Computed values

O-site F dopant in amorphous InGaZnO (In/Ga/Zn = 1/1/2), in place of O that was bonded to Zn at 1.94 and 2.00 Å, In at 2.12 Å and Ga at 2.14 Å, Fermi energy at the conduction band edge, with respect to ½F2 and ½O2 | r2SCAN (remark: a learned potential made the glass; not checked against measurements; one site in one model; in a larger cell the conduction band may take its electrons) | formation energy (charge -1) 0.75 eV
Ir(cyclo[C(CHCH3)CHCHCHCH])(chd) adsorbed on Ir(111), chd: 1,3-cyclohexadiene | RPBE//rev-vdW-DF2 (remark: the same calculation in rev-vdW-DF2 missed its lab check) | formation energy (against Ir(s), CH4(g) and H2(g)) 15.38 eV
hydrogen interstitial near the heterointerface of an amorphous HfO2 film on amorphous In2O3, distance to interface 2 = 2.1 Å, in a-In2O3, CN(O) = 1 at q = +1, CN(In) = 1 at q = -1, EF - E_VBM(a-In2O3) = 0, μ referenced to H2 molecules | HISS (remark: one site in one model; not checked against measurements) | formation energy (charge +1) -3.95 eV
COH adsorbed on the (110) facet of tetragonal-phase MoSi2 terminated by molybdenum and silicon | optB88-vdW//rev-vdW-DF2 (remark: the same calculation in rev-vdW-DF2 missed its lab check) | formation energy (against CH4(g), H2O(g) and H2(g)) 1.27 eV
F on O's site in amorphous In-Ga-Zn oxide (In:Ga:Zn = 3:2:1), at an O site originally bonded to Ga at 1.82 Å, Zn at 1.88 Å, In at 2.14 Å, Fermi level at the conduction band minimum, against ½F2 and ½O2 | r2SCAN (remark: a learned potential made the glass; not checked against measurements; one site in one model; in a larger cell the conduction band may take its electrons) | formation energy (charge -1) 0.90 eV
O-site Cl dopant in amorphous InGaZnO (In/Ga/Zn = 2/1/2), host O site with Zn/Ga/In/In neighbours originally at 1.88/2.07/2.16/2.34 Å, EF at CB minimum, w.r.t. ½Cl2 and ½O2 | HSE06 (relaxed in HSE06) (remark: a learned potential made the glass; not checked against measurements; one site in one model) | formation energy (charge +1) 1.99 eV
N on O's site in amorphous InGaZnO4, at an O site originally bonded to Ga at 2.02 Å, In at 2.11 Å, In at 2.16 Å, In at 2.29 Å, Fermi level at the conduction band minimum, against ½N2 and ½O2 | r2SCAN (remark: a learned potential made the glass; not checked against measurements, and a related check on crystals missed; one site in one model; includes a lasting rearrangement of the glass) | formation energy (charge +1) 5.72 eV
Ru(cyclo[C(CH2CH2)CHCHCHCHCH])(chd) adsorbed on Ru(10-15), chd: 1,3-cyclohexadiene | r²SCAN+rVV10//rev-vdW-DF2 (remark: the same calculation in rev-vdW-DF2 missed its lab check; a bond is so stretched that an adsorbate may be little more than its pieces; some starts fell apart, so it may be short-lived) | formation energy (against Ru(s), CH4(g) and H2(g)) 11.20 eV
O-site F dopant in amorphous InGaZnO (In/Ga/Zn = 1/1/4), O position with first-shell Ga at 1.85, 1.85 Å and Zn at 1.92 Å in the undefected host, EF at the CB minimum, (1/2)F2 and (1/2)O2 as energy references | HSE06 (relaxed in HSE06) (remark: a learned potential made the glass; not checked against measurements; one site in one model; the ion has left its site, so it's more like an interstitial near a neutral vacancy; includes a lasting rearrangement of the glass) | formation energy (charge -1) 0.71 eV
NiCl on Al/Ni-terminated NiAl(110) with 6.4 preadsorbed CH per nm², in-plane cell area 0.94 nm² | r²SCAN+rVV10//rev-vdW-DF2 (remark: the same calculation in rev-vdW-DF2 missed its lab check on clean surfaces; the surface itself rearranges; the layer rearranges into a lower form than its reference) | formation energy (against Ni(s), HCl(g) and H2(g)) -0.58 eV | change in adsorption energy from the clean surface (positive if weaker) -0.19 eV
SiCl2N(CH3)2 adsorbed on Si-terminated ZrSi2(021) (axes c < a < b) | optB88-vdW//rev-vdW-DF2 (remark: the same calculation in rev-vdW-DF2 missed its lab check) | formation energy (against CH4(g), NH3(g), SiH4(g), HCl(g) and H2(g)) -1.67 eV
F interstitial defect in amorphous In2O3, site of a twofold-coordinated fluoride anion at charge -1, F–In distances of 2.22 and 2.24 Å, Fermi energy at the conduction band edge, with respect to ½F2 | HSE06 (relaxed in HSE06) (remark: a learned potential made the glass; not checked against measurements; one site in one model) | formation energy (charge -1) -2.57 eV
atomic C adsorbed on Rh(111) precovered with 13.9 O per nm², 1.01 nm² cell | RPBE//rev-vdW-DF2 (remark: the same calculation in rev-vdW-DF2 missed its lab check on clean surfaces; an adsorbed atom has sunk below the surface) | formation energy (against CH4(g) and H2(g)) 2.56 eV | change in adsorption energy from the clean surface (positive if weaker) 0.80 eV
O-site F dopant in amorphous InGaZnO (In/Ga/Zn = 5/1/6), originally four-coordinate O site, 1.90 Å to Ga, 1.97 Å to Zn, 2.11 Å to In, 2.12 Å to Zn, Fermi level at the bottom of the conduction band, ½F2 and ½O2 as references | HSE06 (remark: a learned potential made the glass; not checked against measurements; one site in one model; includes a lasting rearrangement of the glass) | formation energy (charge -1) 1.15 eV
CH2CH2CH2CH2CH2CH ring adsorbed on Mo(111) | RPBE//rev-vdW-DF2 (remark: the same calculation in rev-vdW-DF2 missed its lab check) | formation energy (against CH4(g) and H2(g)) 5.51 eV
SiH2OC(CH3)(CHC(CH3)(O)) adsorbed on Co/Si-terminated CoSi2(110) | rev-vdW-DF2 (remark: this method missed its lab check) | formation energy (against CH4(g), H2O(g), SiH4(g) and H2(g)) 2.56 eV
F on O's site in amorphous In-Ga-Zn oxide (In:Ga:Zn = 3:1:1), at an O site originally bonded to In at 2.10 Å, In at 2.18 Å, In at 2.23 Å, In at 2.40 Å, Fermi level at the conduction band minimum, against ½F2 and ½O2 | HSE06 (relaxed in HSE06) (remark: a learned potential made the glass; not checked against measurements; one site in one model) | formation energy (charge +1) -0.88 eV | formation energy (charge -1) 1.53 eV
Ni(PF3) adsorbate on a Ni/Si-terminated NiSi(010) slab (bulk axes b < a < c) | RPBE//rev-vdW-DF2 (remark: the same calculation in rev-vdW-DF2 missed its lab check) | formation energy (against Ni(s), HF(g), PH3(g) and H2(g)) -2.48 eV
OH adsorbed on Si/Ti-terminated C54-TiSi2(131) (axes a < b < c) | rev-vdW-DF2 (remark: this method missed its lab check) | formation energy (against H2O(g) and H2(g)) -1.52 eV
Ni(cyclo[CCHCHCHCH]) adsorbed on Ni-terminated δ-Ni2Si(100) (axes b < a < c) | r²SCAN+rVV10//rev-vdW-DF2 (remark: the same calculation in rev-vdW-DF2 missed its lab check) | formation energy (against Ni(s), CH4(g) and H2(g)) 5.72 eV
N on O's site in amorphous In-Ga-Zn oxide (In:Ga:Zn = 5:1:3), at an O site originally bonded to Ga at 1.79 Å, Zn at 1.88 Å, In at 2.10 Å, Fermi level at the conduction band minimum, against ½N2 and ½O2 | HSE06 (relaxed in HSE06) (remark: a learned potential made the glass; not checked against measurements, and a related check on crystals missed; one site in one model) | formation energy (charge +1) 4.79 eV | formation energy (charge 0) 4.75 eV | formation energy (charge -1) 4.83 eV
O-vacancy defect near the interface of an amorphous HfO2 film on amorphous InGa3Zn2O8, at a depth of 4.1 Å in amorphous InGa3Zn2O8 from interface 1, with 1 Ga and 2 In nearest neighbors, EF = E_VBM of a-InGa3Zn2O8, relative to molecular O2 | HSE06 (remark: one site in one model; not checked against measurements) | formation energy (charge +1) 0.73 eV | formation energy (charge 0) 3.48 eV
an interstitial N2 molecule in amorphous In-Ga-Zn oxide (In:Ga:Zn = 2:1:3), at a site beside a void where it rests at charge 0 as an N2 molecule, with N bonded to In at 2.60 Å, and N bonded to Zn at 2.42 Å, Fermi level at the conduction band minimum, against N2 gas | r2SCAN (remark: a learned potential made the glass; not checked against measurements; without dispersion; one site in one model; includes a lasting rearrangement of the glass) | formation energy (charge 0) 2.36 eV
an interstitial O2 molecule in amorphous Ga-Zn oxide (Ga:Zn = 1:1), at a site beside a void where it rests at charge 0 as a triplet O2 molecule, with O bonded to no metal, and O bonded to no metal, Fermi level at the conduction band minimum, against O2 gas | HSE06 (relaxed in HSE06) (remark: a learned potential made the glass; not checked against measurements, and a related check on crystals missed; without dispersion; one site in one model; includes a lasting rearrangement of the glass) | formation energy (charge -2) -1.03 eV